DFT results

DD-r²SCAN predicts that the C-P pair (CSi–PSi) in 4H-SiC [P6_3mc] (Si(k) and Si(k) sites, total magnetization 0 μ_B (q = +1) and 1 μ_B (q = 0)) (remark: one charge is never the lowest (negative U); such values missed their lab check) has a vertical photoionization energy (electron release from charge 0) of 1.71 eV and a vertical emission energy if radiative (hole capture at charge 0) of 1.80 eV.